DFT results

Formula	Space group	Theory	Average distance d$_{avg}$ from Cu to the 4 nearest atoms [angstrom]
Ni$_3$CuSr$_2$As$_4$	C222, #21	PBE	2.447